Computed values

rVV10 gives Si$_{3}$O$_{4}$ (space group P2$_{1}$/c) a mean distance from the Si site to its first shell of neighbours of 1.815 Å.
DFT-PBEsol gives Si5Se7 (space group C2/m) a mean distance from the Si site to its first shell of neighbours of 2.529 Å.